Si(100)-(2×1):H with one H per dimer atom, reaction Si-H* + MoO2Cl2 → Si-MoO2Cl* + HCl (with one of its O inserted into a bond of the surface), 1.18 nm² cell by r2SCAN+rVV10 (remark: not checked against measurements; other bonds change too) => reaction energy (from the separated reactants to the adsorbed products) 0.21 eV